Computed values

ML NbOI₂ (NbOI₂ structure), at -2% strain along the halogen-bridged axis with the other axis held, relaxed from a polar start / DFT (LDA) (remark: the same calculation in r2SCAN+rVV10 missed its lab check; it has no polar well) / polar displacement of the metal atoms along the metal–oxygen chains 0.000 angstrom